According to a collision-limit estimate on ωB97M(2)//PBE0-D3(BJ), the gas-phase reaction [Ti(SH)4]2 → 2 Ti(SH)4 (remark: not checked against measurements) has an upper bound on log10(k∞/s⁻¹) at 200 °C of 10.0 and an upper bound on log10(k∞/s⁻¹) at 300 °C of 11.9.
At the a collision-limit estimate on ωB97M-V//PBE0-D3(BJ) level, the gas-phase reaction BCl2(StBu) → BCl2 + StBu (remark: not checked against measurements) shows an upper bound on log10(k∞/s⁻¹) at 200 °C of -28.2, an upper bound on log10(k∞/s⁻¹) at 300 °C of -19.9 and an upper bound on log10(k∞/s⁻¹) at 400 °C of -14.0.
According to a collision-limit estimate on ωB97M-V//PBE0-D3(BJ), the gas-phase reaction Rh(C5Me5)(cod) → Rh(C5Me5) + cod (cod: 1,5-cyclooctadiene) (remark: not checked against measurements) has an upper bound on log10(k∞/s⁻¹) at 200 °C of -18.2, an upper bound on log10(k∞/s⁻¹) at 300 °C of -11.3 and an upper bound on log10(k∞/s⁻¹) at 400 °C of -6.5.
According to a collision-limit estimate on CCSD(T)//PBE0-D3(BJ), the gas-phase reaction Ti(NMe2)2(OH)2 → Ti(NMe2)2(OH) + OH (remark: not checked against measurements) has an upper bound on log10(k∞/s⁻¹) at 200 °C of -34.3, an upper bound on log10(k∞/s⁻¹) at 300 °C of -25.1 and an upper bound on log10(k∞/s⁻¹) at 400 °C of -18.7.
According to a collision-limit estimate on r²SCAN-D4//PBE0-D3(BJ), the gas-phase reaction Al(SH)3 → Al(SH)2 + SH (remark: not checked against measurements) has an upper bound on log10(k∞/s⁻¹) at 200 °C of -23.4, an upper bound on log10(k∞/s⁻¹) at 300 °C of -16.2 and an upper bound on log10(k∞/s⁻¹) at 400 °C of -11.2.
According to a collision-limit estimate on PBE0-D3(BJ), the gas-phase reaction Si(NHMe)(OMe)3 → Si(OMe)3 + NHMe (remark: not checked against measurements) has an upper bound on log10(k∞/s⁻¹) at 200 °C of -28.3, an upper bound on log10(k∞/s⁻¹) at 300 °C of -20.0 and an upper bound on log10(k∞/s⁻¹) at 400 °C of -14.1.
At the a collision-limit estimate on PBE0-D3(BJ) level, the gas-phase reaction Ag(iPrCp) → Ag + iPrCp (remark: not checked against measurements) shows an upper bound on log10(k∞/s⁻¹) at 200 °C of 1.9, an upper bound on log10(k∞/s⁻¹) at 300 °C of 4.5 and an upper bound on log10(k∞/s⁻¹) at 400 °C of 6.4.
According to a collision-limit estimate on ωB97M-V//PBE0-D3(BJ), the gas-phase reaction Pb(NMe2)3 → Pb(NMe2)2 + NMe2 (remark: not checked against measurements; at the collision or kT/h limit) has an upper bound on log10(k∞/s⁻¹) at 200 °C of 13.0 and an upper bound on log10(k∞/s⁻¹) at 300 °C of 13.1.
At the a collision-limit estimate on ωB97M-V//PBE0-D3(BJ) level, the gas-phase reaction S(NEtMe)2 → S(NEtMe) + NEtMe (remark: not checked against measurements) shows an upper bound on log10(k∞/s⁻¹) at 200 °C of -1.2, an upper bound on log10(k∞/s⁻¹) at 300 °C of 2.6 and an upper bound on log10(k∞/s⁻¹) at 400 °C of 5.2.
At the a collision-limit estimate on ωB97M-V//PBE0-D3(BJ) level, the gas-phase reaction CrO2I2 → CrO2I + I (remark: not checked against measurements; unsure, as CCSD(T) disagrees) shows an upper bound on log10(k∞/s⁻¹) at 200 °C of 2.0, an upper bound on log10(k∞/s⁻¹) at 300 °C of 4.6 and an upper bound on log10(k∞/s⁻¹) at 400 °C of 6.5.
At the a collision-limit estimate on ωB97M-V//PBE0-D3(BJ) level, the gas-phase reaction Si(NCO)4 → Si(NCO)3 + NCO (remark: not checked against measurements) shows an upper bound on log10(k∞/s⁻¹) at 200 °C of -38.4, an upper bound on log10(k∞/s⁻¹) at 300 °C of -28.3 and an upper bound on log10(k∞/s⁻¹) at 400 °C of -21.2.
According to a collision-limit estimate on ωB97M-V//PBE0-D3(BJ), the gas-phase reaction ZrI4 → ZrI3 + I (remark: not checked against measurements) has an upper bound on log10(k∞/s⁻¹) at 200 °C of -16.2, an upper bound on log10(k∞/s⁻¹) at 300 °C of -10.3 and an upper bound on log10(k∞/s⁻¹) at 400 °C of -6.1.
According to a collision-limit estimate on PBE0-D3(BJ), the gas-phase reaction WCl5(OtBu) → WCl5 + OtBu (remark: not checked against measurements; spin-orbit coupling is treated only roughly) has an upper bound on log10(k∞/s⁻¹) at 200 °C of -10.6, an upper bound on log10(k∞/s⁻¹) at 300 °C of -5.3 and an upper bound on log10(k∞/s⁻¹) at 400 °C of -1.6.
At the a collision-limit estimate on PBE0-D3(BJ) level, the gas-phase reaction ZnF → Zn + F (remark: not checked against measurements) shows an upper bound on log10(k∞/s⁻¹) at 200 °C of -17.0, an upper bound on log10(k∞/s⁻¹) at 300 °C of -11.5 and an upper bound on log10(k∞/s⁻¹) at 400 °C of -7.6.
According to a collision-limit estimate on r²SCAN-D4//PBE0-D3(BJ), the gas-phase reaction [LiEt]2 → 2 LiEt (remark: not checked against measurements) has an upper bound on log10(k∞/s⁻¹) at 200 °C of -3.1, an upper bound on log10(k∞/s⁻¹) at 300 °C of 0.6 and an upper bound on log10(k∞/s⁻¹) at 400 °C of 3.3.
At the a collision-limit estimate on ωB97M-V//PBE0-D3(BJ) level, the gas-phase reaction Ti(OMe)3(SMe) → Ti(OMe)3 + SMe (remark: not checked against measurements) shows an upper bound on log10(k∞/s⁻¹) at 200 °C of -9.0, an upper bound on log10(k∞/s⁻¹) at 300 °C of -3.9 and an upper bound on log10(k∞/s⁻¹) at 400 °C of -0.3.
At the a collision-limit estimate on ωB97M(2)//PBE0-D3(BJ) level, the gas-phase reaction SnMeF3 → SnMeF2 + F (remark: not checked against measurements) shows an upper bound on log10(k∞/s⁻¹) at 200 °C of -35.1, an upper bound on log10(k∞/s⁻¹) at 300 °C of -25.9 and an upper bound on log10(k∞/s⁻¹) at 400 °C of -19.4.
According to a collision-limit estimate on ωB97M-V//PBE0-D3(BJ), the gas-phase reaction MoO2Et2 → MoO2Et + Et (remark: not checked against measurements) has an upper bound on log10(k∞/s⁻¹) at 200 °C of -8.8, an upper bound on log10(k∞/s⁻¹) at 300 °C of -3.9 and an upper bound on log10(k∞/s⁻¹) at 400 °C of -0.4.
According to a collision-limit estimate on r²SCAN-D4//PBE0-D3(BJ), the gas-phase reaction [InCl2(NH2)]2 → 2 InCl2(NH2) (remark: not checked against measurements) has an upper bound on log10(k∞/s⁻¹) at 200 °C of -5.4, an upper bound on log10(k∞/s⁻¹) at 300 °C of -0.7 and an upper bound on log10(k∞/s⁻¹) at 400 °C of 2.6.
According to a collision-limit estimate on ωB97M(2)//PBE0-D3(BJ), the gas-phase reaction SiHEt3 → SiEt3 + H (remark: not checked against measurements) has an upper bound on log10(k∞/s⁻¹) at 200 °C of -26.8, an upper bound on log10(k∞/s⁻¹) at 300 °C of -19.2 and an upper bound on log10(k∞/s⁻¹) at 400 °C of -13.8.
At the a collision-limit estimate on CCSD(T)//PBE0-D3(BJ) level, the gas-phase reaction LaBr3 → LaBr2 + Br (remark: not checked against measurements) shows an upper bound on log10(k∞/s⁻¹) at 200 °C of -32.8, an upper bound on log10(k∞/s⁻¹) at 300 °C of -24.2 and an upper bound on log10(k∞/s⁻¹) at 400 °C of -18.1.
According to a collision-limit estimate on CCSD(T)//PBE0-D3(BJ), the gas-phase reaction BiH2Et → BiH2 + Et (remark: not checked against measurements) has an upper bound on log10(k∞/s⁻¹) at 200 °C of -2.5, an upper bound on log10(k∞/s⁻¹) at 300 °C of 1.2 and an upper bound on log10(k∞/s⁻¹) at 400 °C of 3.8.
According to a collision-limit estimate on PBE0-D3(BJ), the gas-phase reaction Ag(guan) → Ag + guan (guan: N,N'-diisopropyl-2-dimethylamidoguanidinato) (remark: not checked against measurements) has an upper bound on log10(k∞/s⁻¹) at 200 °C of -2.5, an upper bound on log10(k∞/s⁻¹) at 300 °C of 0.9 and an upper bound on log10(k∞/s⁻¹) at 400 °C of 3.2.
At the a collision-limit estimate on CCSD(T)//PBE0-D3(BJ) level, the gas-phase reaction Sn(NH2)2(NMe2)2 → Sn(NH2)2(NMe2) + NMe2 (remark: not checked against measurements) shows an upper bound on log10(k∞/s⁻¹) at 200 °C of -7.5, an upper bound on log10(k∞/s⁻¹) at 300 °C of -2.6 and an upper bound on log10(k∞/s⁻¹) at 400 °C of 0.8.